Simulation summary

formula  system  theory  remark  final-state contribution to the N 1s core-level shift relative to the substrate peak [eV]
(0001) face of AlN with three quarters of its outermost aluminum atoms bound to NH2 and the remainder to NH3  surface N atom (bonded to 2 H and Al, and to Al of the adsorbate; donating 2 H bonds to N; 0.1 Å above the adsorbate-free surface's top heavy atom) beside intact adsorbed AlMe2(OiPr), coverage 1.00 × 10¹⁴ cm⁻²  r²SCAN ΔSCF on r²SCAN+rVV10 geometries  its lab check passed, but had no case like this; the slab has an unscreened polarization field  0.74